DFT results

Formula; Symmetry; System; Theory; Remark; Work function [eV]; experimental value
(100)-oriented NbSiAs surface; P4/nmm; 6.9 Å thick; PBE; -; 4.5; -
(100)-oriented ordered CrP0.5As0.5 surface; Pmn2_1; 4.7 Å thick; PW91; doubtful; 4.8; -
(100)-oriented RuPtGeSi surface; P2_1; 9.6 Å thick; PBEsol; -; 4.7; -
Au; Fm-3m; (111) surface, 7.1 Å film; r2SCAN+D3(BJ); -; 5.2; work function = 5.31 eV (fcc, (111) face)
(010)-oriented Nb4CN surface; P2_1/m; 9.3 Å thick; r2SCAN+rVV10; -; 3.6; -
Ti2O; -; (10-10) film, about 10 Å thick, with Co for the outermost Ti; PBEsol+U; -; 3.3; -
intermetallic TaMo; -; (010) slab, around 9 Å thick, {110} surface in the parent cubic setting, substitutional Nb on the outermost Ta sites; PBE; -; 4.5; -
Fe5CoNi4; P2/m; (110) surface, 6.4 Å film; PBEsol; -; 4.6; -
cobalt selenide Co3Se4; C2/m; (001)-oriented surface, 10.6 Å thick; PBEsol; -; 5.1; -
(11-20)-oriented Hf2Ti2CN3 surface; R-3m; 7.8 Å thick; r²SCAN; -; 3.3; -
cobalt nickel silicide CoNiSi2; Pmn2_1; (010)-oriented surface, 5.2 Å thick; RPBE; -; 4.7; -
CdO; Fm-3m; (001) surface, 21.5 Å film; AM05; -; 5.0; -